Computed values

| Compound | Space group | Case | Theory | Result |
|---|---|---|---|---|
| RuPt2CuAl2 | P-4m2 | - | HSE | lowest optical phonon at the zone centre (negative if imaginary) 95.87 cm⁻¹ |
| Cs2SeCl4Br2 | I4/mmm | - | HSE | lowest optical phonon at the zone centre (negative if imaginary) 33.04 cm⁻¹ |
| ditin trioxide (Sn2O3) | C2/m | - | rVV10 | lowest optical phonon at the zone centre (negative if imaginary) 61.97 cm⁻¹ |
| Cs3RbCu2P2 | Pm | -2.4% equibiaxial strain in (100) | GGA-PBEsol | lowest optical phonon at the zone centre (negative if imaginary) 41.67 cm⁻¹ |
| Ca2PdH4 | I4/mmm | - | r²SCAN | lowest optical phonon at the zone centre (negative if imaginary) 118.8 cm⁻¹ |
| In2C3N6 | C2/m | +3% uniaxial strain along [100], other dimensions held | HSE | lowest optical phonon at the zone centre (negative if imaginary) -68.34 cm⁻¹ |
| YInO3 | Pnma | - | r2SCAN+D3(BJ)-ATM | lowest optical phonon at the zone centre (negative if imaginary) 42.36 cm⁻¹; mean electronic relative permittivity 4.216; long-wavelength refractive index (mean over directions) 2.053 |
| InAlSb2 | R3m | - | r²SCAN | lowest optical phonon at the zone centre (negative if imaginary) 31.33 cm⁻¹ |